Relaxed structures from a DFT study of interstitial F at the Ga core of the perfect 60° dislocation in GaAs (F-43m)

They can include metastable forms and reference structures, such as a clean host or a free molecule. Learned potentials proposed many of the starting structures, and made any amorphous part.

The defect in the dipole's cell (As288FGa288, charge -1), relaxed in r2SCAN:
577
Lattice="18.9511 -19.7375 -0.8986 22.6495 19.7375 0.508 0 0 16.0337" pbc="T T T"
As 24.711 -0.449 -0.248
As 22.998 -3.718 0.01
Ga 18.33 -2.88 -0.002
Ga 25.301 -2.87 0.01
Ga 23.169 -6.177 0.14
As 16.095 -3.755 0.086
As 20.652 -16.855 0.209
Ga 23.03 -16.021 0.206
As 23.191 -13.554 0.236
As 25.606 -10.269 0.23
Ga 20.921 -9.455 0.222
As 20.864 -6.997 0.163
As 27.954 -6.909 0.205
Ga 16.262 -6.196 0.224
As 30.335 -3.407 0.163
Ga 16.125 -16.037 0.265
As 16.274 -13.583 0.326
Ga 25.554 -12.759 0.251
Ga 18.576 -12.741 0.265
As 18.617 -10.287 0.267
Ga 27.952 -9.426 0.269
Ga 30.295 -5.961 0.265
Ga 14.063 -9.484 0.387
As 14.007 -7.061 0.391
Ga 11.644 -3.019 0.417
As 11.139 -0.644 0.385
As 11.779 -10.291 0.514
Ga 32.892 -2.728 0.472
Ga 9.472 -6.369 0.624
As 33.578 -0.319 0.589
Ga 35.969 0.434 0.649
As 7.159 -7.047 0.731
As 9.47 -3.986 0.745
As 40.455 -0.437 0.656
As 36.467 2.866 0.833
Ga 5.173 -2.853 0.877
Ga 29.934 0.939 0.885
Ga 1.217 0.446 1.045
Ga 32.108 3.946 0.972
Ga 34.432 7.039 0.959
As 5.717 -0.437 1.073
Ga 8.14 0.333 1.067
As 8.824 2.748 1.138
As 32.123 6.345 1.062
Ga 29.808 10.282 1.173
As 29.826 3.295 1.284
Ga 11.357 3.455 1.266
As 11.314 6.008 1.25
Ga 13.65 6.929 1.327
Ga 27.54 7.107 1.284
As 13.655 9.451 1.273
As 27.508 9.522 1.284
Ga 16.002 10.273 1.347
As 16.064 12.759 1.346
Ga 25.329 13.595 1.346
Ga 25.447 3.732 1.415
As 18.402 6.152 1.412
As 25.304 6.185 1.369
Ga 20.71 6.981 1.412
As 20.667 9.443 1.38
Ga 22.972 10.281 1.359
As 23.027 12.739 1.382
Ga 18.425 13.556 1.393
As 18.63 16.02 1.448
As 25.505 16.047 1.42
As 14.441 -0.544 1.544
As 16.248 2.836 1.466
As 23.203 2.864 1.522
Ga 18.552 3.685 1.499
Ga 21.004 16.865 1.461
As 28.113 -0.354 1.742
Ga 16.669 0.387 1.67
Ga 23.594 0.421 1.748
As 21.34 -0.441 1.758
As 19.511 -3.718 2.025
Ga 21.786 -2.881 1.985
As 26.595 -3.651 2.058
Ga 14.929 -2.93 2.072
Ga 28.926 -2.705 2.072
Ga 19.541 -16.02 2.221
Ga 22.038 -12.731 2.241
As 22.089 -10.267 2.229
Ga 24.419 -9.449 2.224
As 17.415 -7.015 2.228
As 24.382 -6.976 2.16
Ga 19.692 -6.172 2.159
Ga 26.706 -6.124 2.184
As 17.207 -16.88 2.256
As 19.709 -13.562 2.262
Ga 15.177 -12.732 2.345
As 29.116 -10.31 2.292
Ga 17.478 -9.461 2.277
As 31.472 -6.875 2.298
As 15.195 -10.297 2.376
Ga 12.867 -6.267 2.413
Ga 33.852 -6.118 2.442
As 12.748 -3.854 2.4
Ga 10.633 -9.523 2.542
As 34.023 -3.635 2.483
F 31.026 0.461 2.527
As 10.61 -7.124 2.6
Ga 36.461 -2.86 2.557
As 37.004 -0.433 2.663
Ga 39.377 0.422 2.666
Ga 32.894 0.736 2.671
Ga 6.072 -6.205 2.76
Ga 8.462 -3.093 2.792
As 6.16 -3.774 2.856
Ga 35.455 3.788 2.856
As 35.536 6.211 2.942
As 2.286 -0.412 3.044
As 33.149 3.118 2.973
As 9.053 -0.726 3.093
Ga 4.661 0.44 3.076
As 5.21 2.869 3.107
Ga 7.656 3.625 3.137
Ga 30.98 7.107 3.094
As 7.76 6.118 3.161
Ga 10.139 6.898 3.233
As 30.961 9.513 3.152
As 12.666 2.708 3.309
Ga 28.716 3.968 3.297
As 28.684 6.367 3.288
Ga 12.485 10.332 3.254
Ga 26.384 10.322 3.303
As 26.42 12.755 3.338
Ga 13.145 0.236 3.426
Ga 14.986 3.639 3.426
As 14.876 6.126 3.356
As 21.877 6.16 3.425
Ga 17.205 6.966 3.401
Ga 24.158 7.004 3.377
As 17.178 9.443 3.361
As 24.109 9.456 3.358
Ga 19.508 10.262 3.384
As 19.573 12.728 3.395
Ga 21.902 13.564 3.396
Ga 24.437 16.894 3.44
As 19.76 2.858 3.53
As 26.57 2.934 3.456
Ga 22.037 3.704 3.509
As 22.103 16.023 3.456
As 17.886 -0.446 3.724
Ga 20.145 0.41 3.721
Ga 27.03 0.522 3.713
As 24.806 -0.414 3.796
As 23.011 -3.702 4.019
Ga 18.33 -2.88 4.007
Ga 25.315 -2.85 4.016
Ga 23.177 -6.165 4.147
As 16.095 -3.756 4.095
As 20.651 -16.854 4.217
Ga 23.03 -16.02 4.214
As 23.19 -13.554 4.244
As 25.606 -10.269 4.238
Ga 20.924 -9.449 4.23
As 20.87 -6.989 4.171
As 27.955 -6.911 4.209
Ga 16.262 -6.196 4.233
As 30.326 -3.413 4.165
Ga 16.122 -16.036 4.273
As 16.274 -13.581 4.335
Ga 25.554 -12.759 4.26
Ga 18.577 -12.739 4.274
As 18.62 -10.284 4.276
Ga 27.952 -9.428 4.277
Ga 30.296 -5.967 4.268
Ga 14.063 -9.484 4.396
As 14.007 -7.061 4.4
Ga 11.644 -3.02 4.426
As 11.14 -0.644 4.394
As 11.78 -10.292 4.523
Ga 32.874 -2.742 4.473
Ga 9.472 -6.37 4.633
As 7.16 -7.05 4.739
As 40.449 -0.436 4.662
As 33.562 -0.331 4.713
Ga 35.965 0.438 4.692
As 9.47 -3.987 4.754
As 36.459 2.87 4.842
Ga 5.174 -2.854 4.886
Ga 32.121 3.966 5.046
Ga 34.438 7.039 4.971
As 5.721 -0.438 5.08
Ga 8.143 0.333 5.075
Ga 1.214 0.447 5.051
As 8.825 2.747 5.146
As 32.124 6.357 5.075
As 29.882 3.143 5.237
Ga 29.811 10.278 5.182
Ga 11.357 3.455 5.274
As 11.314 6.007 5.258
Ga 13.649 6.929 5.335
Ga 27.543 7.11 5.305
As 13.654 9.451 5.28
As 27.509 9.524 5.299
As 18.402 6.151 5.421
As 25.303 6.195 5.387
Ga 20.709 6.98 5.423
As 20.668 9.442 5.389
Ga 16.001 10.273 5.354
Ga 22.972 10.279 5.369
As 23.028 12.737 5.391
As 16.063 12.761 5.352
Ga 18.424 13.556 5.399
Ga 25.33 13.594 5.36
As 25.507 16.045 5.43
As 16.248 2.836 5.475
As 23.198 2.865 5.537
Ga 18.552 3.685 5.508
Ga 25.433 3.747 5.454
As 18.629 16.02 5.454
Ga 21.004 16.866 5.468
As 14.44 -0.544 5.554
Ga 16.667 0.387 5.681
As 21.349 -0.439 5.767
As 28.264 -0.351 5.767
Ga 23.605 0.423 5.752
As 19.515 -3.716 6.033
Ga 21.791 -2.878 5.994
Ga 30.263 0.903 6.039
As 26.602 -3.646 6.065
Ga 14.928 -2.93 6.081
Ga 28.951 -2.757 6.111
Ga 19.539 -16.019 6.228
Ga 22.039 -12.729 6.249
As 22.091 -10.264 6.237
Ga 24.422 -9.446 6.232
As 17.416 -7.014 6.237
As 24.387 -6.971 6.167
Ga 19.694 -6.17 6.168
Ga 26.714 -6.125 6.19
As 17.203 -16.879 6.265
As 19.709 -13.56 6.271
As 29.117 -10.311 6.3
Ga 17.478 -9.46 6.285
As 31.473 -6.878 6.304
Ga 15.175 -12.732 6.355
As 15.195 -10.297 6.385
Ga 12.866 -6.268 6.423
Ga 33.853 -6.12 6.45
As 12.747 -3.855 6.409
As 34.017 -3.637 6.488
Ga 10.634 -9.526 6.552
As 10.61 -7.126 6.609
Ga 36.458 -2.864 6.562
As 37.011 -0.438 6.682
Ga 39.383 0.421 6.677
Ga 32.575 0.727 6.734
Ga 6.072 -6.208 6.769
Ga 8.46 -3.095 6.801
As 6.159 -3.776 6.865
Ga 35.459 3.785 6.873
As 2.294 -0.41 7.045
As 33.17 3.079 7.004
As 35.534 6.209 6.955
As 9.05 -0.727 7.103
Ga 4.665 0.441 7.08
As 5.212 2.869 7.114
Ga 7.657 3.626 7.145
Ga 30.99 7.107 7.113
As 7.761 6.118 7.169
Ga 10.139 6.898 7.241
As 30.96 9.512 7.164
As 12.664 2.707 7.317
Ga 28.764 3.911 7.27
As 28.707 6.32 7.279
Ga 12.485 10.329 7.262
Ga 26.387 10.315 7.32
Ga 13.14 0.235 7.433
Ga 14.983 3.638 7.434
As 14.874 6.125 7.364
As 21.877 6.16 7.436
Ga 17.203 6.965 7.408
Ga 24.157 7.007 7.394
As 17.178 9.441 7.366
As 24.108 9.458 7.371
Ga 19.507 10.261 7.39
As 19.573 12.726 7.4
As 26.421 12.75 7.351
Ga 21.901 13.563 7.402
Ga 24.439 16.897 7.446
As 19.76 2.859 7.541
As 26.595 2.918 7.461
Ga 22.036 3.703 7.525
As 22.106 16.021 7.46
As 17.889 -0.445 7.732
Ga 20.15 0.411 7.729
Ga 27.054 0.5 7.735
As 24.826 -0.427 7.793
As 23.015 -3.703 8.028
Ga 18.331 -2.879 8.015
Ga 25.323 -2.863 8.03
As 16.096 -3.756 8.103
As 20.655 -16.853 8.223
Ga 23.031 -16.019 8.221
As 25.607 -10.268 8.246
Ga 20.924 -9.449 8.239
As 20.871 -6.989 8.18
As 27.957 -6.911 8.219
Ga 16.262 -6.196 8.241
Ga 23.179 -6.166 8.156
As 30.339 -3.428 8.191
Ga 16.12 -16.037 8.284
As 16.272 -13.582 8.345
As 23.192 -13.553 8.252
Ga 25.555 -12.759 8.267
Ga 18.576 -12.74 8.283
As 18.62 -10.284 8.284
Ga 27.953 -9.429 8.285
Ga 30.301 -5.981 8.28
Ga 14.062 -9.485 8.406
As 14.007 -7.062 8.409
Ga 11.642 -3.022 8.434
As 11.137 -0.646 8.402
As 11.779 -10.295 8.533
Ga 32.886 -2.736 8.487
Ga 9.47 -6.373 8.642
As 7.158 -7.054 8.748
As 40.475 -0.441 8.657
As 33.522 -0.316 8.693
Ga 35.934 0.442 8.685
As 9.468 -3.989 8.763
Ga 5.173 -2.852 8.894
As 36.459 2.869 8.858
Ga 34.434 7.034 8.986
As 5.718 -0.437 9.089
Ga 8.14 0.333 9.084
Ga 1.23 0.447 9.053
Ga 32.128 3.952 9.054
As 32.124 6.346 9.094
As 8.824 2.747 9.155
Ga 29.808 10.274 9.193
As 29.893 3.108 9.261
Ga 11.356 3.455 9.282
As 11.313 6.007 9.267
Ga 13.648 6.928 9.343
Ga 27.565 7.06 9.311
As 13.654 9.449 9.288
As 27.518 9.487 9.302
As 18.399 6.152 9.429
As 25.31 6.183 9.392
Ga 20.705 6.982 9.431
As 20.664 9.444 9.398
Ga 16.001 10.267 9.36
Ga 22.968 10.282 9.379
As 23.025 12.74 9.4
As 16.067 12.751 9.354
Ga 18.427 13.552 9.405
Ga 25.325 13.602 9.364
As 25.504 16.052 9.437
As 16.245 2.836 9.482
As 23.214 2.861 9.542
Ga 18.548 3.687 9.516
Ga 25.457 3.735 9.47
As 18.635 16.014 9.456
Ga 21.009 16.863 9.472
As 14.435 -0.546 9.559
Ga 16.661 0.386 9.684
As 21.361 -0.437 9.769
As 28.285 -0.355 9.792
Ga 23.624 0.419 9.76
As 19.515 -3.715 10.04
Ga 21.791 -2.878 10.002
As 26.605 -3.65 10.08
Ga 14.927 -2.931 10.088
Ga 28.956 -2.762 10.13
Ga 30.295 0.877 10.119
Ga 19.543 -16.018 10.235
As 22.092 -10.264 10.245
Ga 24.422 -9.446 10.241
As 17.416 -7.015 10.245
As 24.387 -6.972 10.177
Ga 19.694 -6.17 10.176
Ga 26.715 -6.127 10.201
As 17.212 -16.879 10.27
As 19.711 -13.56 10.278
Ga 22.04 -12.729 10.257
As 29.116 -10.312 10.309
Ga 17.477 -9.461 10.294
As 31.475 -6.883 10.317
Ga 15.173 -12.734 10.366
As 15.194 -10.299 10.394
Ga 12.864 -6.27 10.431
Ga 33.858 -6.133 10.449
As 12.746 -3.857 10.417
As 34.037 -3.658 10.482
Ga 10.631 -9.529 10.562
As 10.608 -7.129 10.618
Ga 36.472 -2.867 10.565
As 37.05 -0.444 10.644
Ga 39.406 0.421 10.661
Ga 6.071 -6.206 10.775
Ga 8.46 -3.093 10.809
Ga 32.617 0.706 10.766
As 6.159 -3.774 10.873
Ga 35.448 3.78 10.888
As 33.16 3.074 11.027
As 35.532 6.205 10.968
As 9.05 -0.726 11.111
As 2.289 -0.409 11.058
Ga 4.662 0.441 11.091
As 5.21 2.869 11.122
Ga 30.985 7.1 11.128
Ga 7.656 3.625 11.153
As 7.76 6.117 11.178
Ga 10.138 6.897 11.25
As 30.958 9.506 11.174
As 12.664 2.707 11.325
Ga 28.8 3.852 11.348
As 28.716 6.277 11.298
Ga 12.486 10.326 11.272
Ga 26.384 10.32 11.306
As 26.419 12.754 11.349
Ga 13.142 0.236 11.443
Ga 14.983 3.639 11.443
As 14.874 6.126 11.373
As 21.875 6.16 11.439
Ga 17.203 6.967 11.419
Ga 24.157 7.002 11.396
As 17.176 9.443 11.377
As 24.107 9.455 11.374
Ga 19.506 10.263 11.401
As 19.571 12.728 11.411
Ga 21.899 13.566 11.412
As 19.76 2.859 11.543
As 26.605 2.901 11.477
Ga 22.038 3.702 11.526
As 22.103 16.024 11.471
Ga 24.437 16.898 11.456
As 17.881 -0.448 11.731
Ga 20.138 0.41 11.722
As 24.827 -0.428 11.803
Ga 27.068 0.479 11.767
As 23.01 -3.707 12.035
Ga 18.328 -2.881 12.022
Ga 25.317 -2.865 12.042
As 16.093 -3.757 12.11
As 20.653 -16.854 12.232
Ga 23.03 -16.02 12.23
Ga 20.924 -9.451 12.247
As 20.869 -6.991 12.188
As 27.957 -6.911 12.231
Ga 16.26 -6.198 12.249
Ga 23.176 -6.169 12.165
As 30.348 -3.425 12.202
Ga 16.126 -16.037 12.29
As 23.191 -13.554 12.26
Ga 25.555 -12.759 12.276
Ga 18.578 -12.74 12.291
As 18.62 -10.285 12.292
As 25.606 -10.269 12.255
Ga 27.953 -9.429 12.294
Ga 30.302 -5.974 12.29
As 16.276 -13.582 12.352
Ga 14.058 -9.489 12.414
As 14.005 -7.065 12.417
Ga 11.643 -3.02 12.442
As 11.138 -0.645 12.411
As 11.775 -10.301 12.542
Ga 32.915 -2.762 12.477
Ga 9.47 -6.37 12.649
As 33.678 -0.387 12.622
As 40.456 -0.435 12.672
Ga 36.025 0.427 12.658
As 7.158 -7.049 12.755
As 9.469 -3.987 12.77
Ga 5.172 -2.853 12.902
As 36.472 2.865 12.861
Ga 34.423 7.026 12.995
As 5.717 -0.437 13.098
Ga 8.14 0.333 13.093
Ga 1.218 0.447 13.066
Ga 32.082 3.932 13.073
As 32.114 6.33 13.106
As 8.824 2.748 13.164
Ga 29.807 10.279 13.198
Ga 11.356 3.455 13.291
As 11.313 6.007 13.275
Ga 27.544 7.099 13.284
As 13.654 9.451 13.299
As 27.508 9.516 13.292
As 29.883 3.024 13.361
As 18.401 6.152 13.437
As 25.306 6.18 13.393
Ga 13.649 6.929 13.353
Ga 20.709 6.981 13.438
As 20.666 9.443 13.406
Ga 16.001 10.272 13.372
Ga 22.971 10.281 13.384
As 23.026 12.739 13.407
As 16.063 12.758 13.369
Ga 18.424 13.555 13.416
Ga 25.328 13.596 13.371
As 25.504 16.048 13.445
As 16.247 2.836 13.49
As 23.205 2.864 13.543
Ga 18.551 3.686 13.522
Ga 25.456 3.727 13.478
As 18.632 16.019 13.47
Ga 21.005 16.867 13.484
As 14.441 -0.544 13.569
Ga 16.669 0.387 13.693
Ga 23.576 0.419 13.739
As 21.327 -0.445 13.761
As 28.278 -0.359 13.805
As 19.509 -3.72 14.048
Ga 21.784 -2.883 14.007
As 26.591 -3.661 14.087
Ga 14.929 -2.929 14.097
Ga 28.93 -2.744 14.117
Ga 19.542 -16.02 14.246
Ga 24.418 -9.452 14.249
As 24.38 -6.98 14.185
Ga 19.691 -6.173 14.184
Ga 26.705 -6.132 14.211
As 17.21 -16.88 14.281
As 19.71 -13.562 14.287
Ga 22.038 -12.732 14.266
As 22.089 -10.268 14.254
As 29.116 -10.31 14.318
Ga 17.476 -9.462 14.301
As 17.413 -7.017 14.253
As 31.472 -6.875 14.329
Ga 15.174 -12.735 14.371
As 15.194 -10.3 14.401
Ga 12.867 -6.266 14.438
As 12.748 -3.854 14.425
Ga 33.855 -6.122 14.469
As 34.026 -3.643 14.511
Ga 30.289 0.793 14.451
Ga 10.633 -9.521 14.567
As 10.61 -7.122 14.625
Ga 36.465 -2.865 14.579
Ga 32.648 0.639 14.566
As 37.034 -0.442 14.68
Ga 39.394 0.42 14.689
Ga 6.071 -6.206 14.783
Ga 8.461 -3.093 14.817
As 6.159 -3.774 14.881
Ga 35.445 3.777 14.888
As 33.175 3.021 14.998
As 35.536 6.201 14.971
As 9.051 -0.726 15.119
As 2.284 -0.41 15.067
Ga 4.659 0.441 15.1
As 5.21 2.869 15.131
Ga 30.974 7.116 15.126
Ga 7.655 3.625 15.162
As 7.76 6.118 15.187
As 30.96 9.52 15.18
As 12.665 2.708 15.334
Ga 28.752 3.99 15.28
As 28.674 6.382 15.285
Ga 10.139 6.898 15.259
Ga 12.485 10.331 15.282
Ga 26.386 10.315 15.319
As 14.875 6.126 15.381
As 21.879 6.159 15.448
Ga 17.205 6.967 15.427
Ga 24.16 7.004 15.399
As 17.178 9.444 15.386
As 24.108 9.456 15.381
Ga 19.508 10.263 15.408
As 19.571 12.729 15.42
As 26.42 12.751 15.359
Ga 21.9 13.566 15.42
Ga 13.144 0.236 15.451
As 26.61 2.893 15.472
Ga 14.986 3.639 15.451
Ga 22.036 3.7 15.532
As 22.102 16.025 15.48
Ga 24.436 16.896 15.465
As 19.759 2.858 15.553
As 17.889 -0.446 15.746
Ga 20.149 0.41 15.739
Ga 26.931 0.418 15.697
